DFT results

| Crystal | Space group | Method | CIELAB lightness L* | a* | CIELAB b* (+ yellow, − blue) | CIELAB chroma C* |
|---|---|---|---|---|---|---|
| Ag4Au4Te | #139 | r2SCAN meta-GGA | 83 | -1 | 2 | 2 |
| CuAu6Zn | #123 | r2SCAN meta-GGA | 83 | 17 | 16 | 23 |
| Y3PdZn3Si2 | #189 | r2SCAN meta-GGA | 74 | 3 | -2 | 3 |
| MgRh6Si4 | P-6m2 | r2SCAN meta-GGA | 75 | 2 | 1 | 2 |
| LaTiSi3 | P63/mmc | r2SCAN meta-GGA | 74 | 2 | -7 | 8 |
| LaYRhIr | F-43m | r2SCAN meta-GGA | 75 | 1 | 4 | 4 |
| Nb3MoRu | Cmcm | r2SCAN meta-GGA | 84 | -1 | 0.00 | 1 |
| Zr3Rh2PdZn3 | #189 | r2SCAN meta-GGA | 78 | -3 | 1 | 4 |
| La3Ag4Sn2 | #12 | r2SCAN meta-GGA | 77 | -3 | 9 | 10 |
| La2Ir4AuSb3 | #115 | r2SCAN meta-GGA | 74 | -2 | -1 | 2 |
| YPt3Sn | #107 | r2SCAN meta-GGA | 79 | -3 | 3 | 4 |
| AgSn3Se4 | #65 | r2SCAN+rVV10 | 77 | -1 | -2 | 2 |
| Y8Ga3Se4S | #166 | r2SCAN meta-GGA | 66 | 2 | 4 | 5 |
| Sr2AgAuSb2 | P-6m2 | r2SCAN+rVV10 | 78 | -4 | 2 | 4 |
| MnCo2Zn | #123 | r2SCAN meta-GGA | 78 | -1 | 0.00 | 1 |
| ThMn2Ge2 | #139 | r2SCAN meta-GGA | 76 | -1 | 4 | 4 |
| MgRuGe4 | #140 | r2SCAN meta-GGA | 80 | 2 | 0.00 | 2 |
| HoCr2Si2 | #139 | r2SCAN meta-GGA | 77 | 3 | 9 | 10 |
| Sr3Pd2Ag3 | #63 | r2SCAN meta-GGA | 77 | 0.00 | 5 | 5 |
| MgZn2Ga2 | I4/mmm | r2SCAN meta-GGA | 88 | -1 | -4 | 4 |
| YIn8 | #139 | r2SCAN meta-GGA | 94 | -1 | 1 | 1 |
| Hf3ZrC4 | #221 | r2SCAN meta-GGA | 72 | 1 | 4 | 4 |
| Ti2IrPdCu2Al2 | P-4m2 | r2SCAN meta-GGA | 75 | 2 | 10 | 11 |
| AgAl5 | #164 | r2SCAN meta-GGA | 94 | 0.00 | -1 | 1 |